Computed values

Crystal; Space group; Case; Theory; Remark; Result
beta-Si3N4; P63/m; Sb on N's site, on the N site with 3 Si neighbours at a mean 1.74 Å, net spin 0 μB at charge -2 and 1 μB at charge -3; DD-r2SCAN; "it has rearranged away from the named sites; one charge is never the lowest (negative U); such values missed their lab check"; emission width at 0 K (hole capture at charge -3) 0.47 eV
gas-phase dissociative electron attachment e⁻ + ZnEt(NMe2) → ZnEt⁻ + NMe2; -; -; CCSD(T)//ωB97X-D3(BJ); not checked against measurements; thermochemical threshold energy at 0 K 2.31 eV
clean Si(001)-2×1 treated in a periodic cell of four dimers; -; reaction AsH3(g) → AsH2* + H* (dissociative adsorption) at the two atoms of one dimer (bare Si and bare Si), 1.18 nm² cell; rev-vdW-DF2//r2SCAN+rVV10; r2SCAN+rVV10 missed its lab check on barriers; "activation barrier (from the adsorbed state) 0.56 eV; transition-state energy (relative to the separated reactants) -0.29 eV; reverse barrier 2.00 eV"
methylated amorphous SiO2 as a model for SiOCH, with 2.8 Si–CH3 nm⁻² and 1.4 OH nm⁻²; -; reaction O-H* + SiH2I2 → O-SiHI2* + H2, 1.45 nm² cell; HSE06-D3(BJ)//r2SCAN+rVV10; "not checked against measurements; one patch of a glass that a learned potential made; the slab may have a lower form"; "reaction energy (from the separated reactants to the adsorbed products) -1.46 eV; reaction energy (from the separated reactants to the separated products) -1.40 eV; desorption energy of the gaseous product 0.06 eV"
MgPt5As; P4/mmm, no. 123; r2SCAN structure; PBEsol + Boltzmann transport with a constant mean free path; the same calculation in r2SCAN missed its lab check; "apparent carrier density from the size of the mean Hall coefficient at 295 K 1.38 ×10²² cm⁻³; Hall mobility at 295 K per nm of mean free path 2.83 cm²/(V s)"
oxygen vacancy near the a-SiO2/a-InGaZnO4 interface (model 2); -; 3.0 Å into the amorphous SiO2 from interface 2, at a site bonded to 2 Si; HISS; "one site in one model; shallow levels aren't counted; a nearby site is lower; a lower state of another sort isn't counted"; "stable charge with the Fermi level at the VBM of amorphous InGaZnO4 2 e; stable charge with the Fermi level at the CBM of amorphous InGaZnO4 0.00 e"
HfO2, tetragonal, S.G. P42/nmc, 6.25% of cation sites occupied by Ce; -; clamped to the polar phase's (111) plane at +2% biaxial strain, in its own lowest orientation, one quasi-random Hf30Ce2O64 cell; HSE06 on r2SCAN+rVV10 geometries; "not checked against measurements; the tetragonal cell is distorted, and is tetragonal only on average"; computed band gap (counting any defect levels) 4.02 eV
the gas-phase reaction CH3C(O)OH + Si(O)(OSiH3)2 → Si(OH)(OSiH3)2(OC(O)(CH3)); -; "second reactant: a molecular model of a silanone, which is an Si=O; surface modeled: silica"; PW6B95-D3(BJ)//ωB97X-D3(BJ); not checked against measurements; reaction enthalpy at 298 K -296.6 kJ/mol
thermal ALD of Ru on Ru(0001) from Ru(C6H6)(chd), then O3; -; doses: 10 Pa for 2 s then 100 Pa for 10 s, with 5 s purges, chd: 1,3-cyclohexadiene; a mean-field microkinetic model on optB88-vdW//rev-vdW-DF2 (worse than guessing on published processes); "this model missed its lab check; depends on steps whose barriers are unknown; the model has no sink for the precursor's carbon, so any that stays limits growth; self-limited growth"; net Ru growth per cycle (400 °C) 2.5 atoms/nm²
aqueous cleavage of the Si-Si bond of SiF-Si under the dimer of a nine-atom cage cut from Si(100) and capped with H (a cluster model of silicon) by F⁻; -; 3 further explicit waters, etchant at 1 mol/L, associative path; r2SCAN-D4/SMD//B3LYP-D4; this method missed its lab check; "Gibbs energy of the reactant complex relative to the separated reactants (25 °C) 28.3 kJ/mol; Gibbs energy of the first intermediate relative to the separated reactants (adduct, 25 °C) 16.8 kJ/mol; Gibbs energy of the second intermediate relative to the separated reactants (with the bond broken and a new group on the center, 25 °C) 54.5 kJ/mol; Gibbs energy of the third intermediate relative to the separated reactants (with the bond broken and a new group on the center, 25 °C) 56.7 kJ/mol; Gibbs energy of the fourth transition state relative to the separated reactants (H transfer, 25 °C) 51.4 kJ/mol; Gibbs energy of the product complex relative to the separated reactants (25 °C) -78.9 kJ/mol"
surface reaction CHNH2_ads → CNH2_ads + H_ads on NiAl(110), Al/Ni termination; -; -; optB88-vdW//rev-vdW-DF2; the same calculation in rev-vdW-DF2 missed its lab check; activation barrier from the adsorbed reactant 1.05 eV
W grown pseudomorphically on Pd(110); -; -; DFT (PBEsol); the same calculation in r2SCAN+rVV10 missed its lab check on wetting; "energy per atom to add monolayer 1 from the unstrained bulk metal (negative if it wets) 1.08 eV; energy per atom to add monolayer 2 from the unstrained bulk metal 0.18 eV; energy per atom to add monolayer 3 from the unstrained bulk metal 0.48 eV; change in surface energy from the first monolayer, against the bulk metal 1.62 J/m²; binding energy per atom of the first monolayer against free atoms (positive if bound) 8.07 eV; energy per atom to bury the first monolayer under the substrate's top layer -1.25 eV"